Calculated properties

Compound, Space group, Theory, Result
Ba₂CaB₂N₄, "P2₁/c, #14", r²SCAN+rVV10, mass density 4.31 g cm⁻³; formation energy ΔE_cp relative to the most competing phases 0 meV/atom; cohesive energy (E_coh) 5.59 eV per atom
KNb₁₂C₆O₆, "P-31m, #162", DFT (r2SCAN), modulus of rigidity (G) 59 GPa; tensile modulus 148 GPa